Simulation summary

r²SCAN run on wadeite-type Rb₂TiSi₃O₉, calculated at 300 K finished: median free path (heat carriers) = 5.4 nm, median speed (heat carriers) = 2.7 km/s, median lifetime (heat carriers) = 3.3 ps
r²SCAN run on tetragonal Ba₂ZnGe₂OS₆ in No. 113, calculated at 600 K finished: median free path (heat carriers) = 30 nm, median speed (heat carriers) = 2.1 km/s, median lifetime (heat carriers) = 13 ps
r²SCAN run on orthorhombic Y₃GaS₆ in No. 36, calculated at 600 K finished: median free path (heat carriers) = 24 nm, median speed (heat carriers) = 2.8 km/s, median lifetime (heat carriers) = 7.3 ps
r²SCAN run on MgZn2O3 in Cc, at 600 K finished: median free path (heat carriers) = 55 nm, median speed (heat carriers) = 3.4 km/s, median lifetime (heat carriers) = 14 ps
r²SCAN run on tetragonal Hf(P₂S₆)₂ in No. 88, calculated at 300 K finished: median free path (heat carriers) = 7.0 nm, median speed (heat carriers) = 1.6 km/s, median lifetime (heat carriers) = 4.1 ps
r2SCAN+rVV10 run on Y3In3HfSe8 in R-3m, at 300 K finished: median free path (heat carriers) = 5.3 nm, median speed (heat carriers) = 1.6 km/s, median lifetime (heat carriers) = 3.9 ps
r²SCAN run on CaSeO4 in I41/a, at 300 K finished: median free path (heat carriers) = 12 nm, median speed (heat carriers) = 3.0 km/s, median lifetime (heat carriers) = 3.8 ps
r2SCAN+rVV10 run on trigonal YH₂Br in No. 164, calculated at 300 K finished: median free path (heat carriers) = 29 nm, median speed (heat carriers) = 2.4 km/s, median lifetime (heat carriers) = 11 ps
r²SCAN run on cubic ZrTi₃N₄ in No. 221, calculated at 300 K finished: median free path (heat carriers) = 130 nm, median speed (heat carriers) = 4.9 km/s, median lifetime (heat carriers) = 26 ps
r²SCAN run on cubic ZrFeRhAl in No. 216, calculated at 600 K finished: median free path (heat carriers) = 24 nm, median speed (heat carriers) = 3.2 km/s, median lifetime (heat carriers) = 7.0 ps
r²SCAN run on monoclinic Mg₂NbN₃ in No. 15, calculated at 600 K finished: median free path (heat carriers) = 42 nm, median speed (heat carriers) = 4.3 km/s, median lifetime (heat carriers) = 8.9 ps
r2SCAN+rVV10 run on MgZnSe2 in R3m, at 300 K finished: median free path (heat carriers) = 72 nm, median speed (heat carriers) = 2.2 km/s, median lifetime (heat carriers) = 35 ps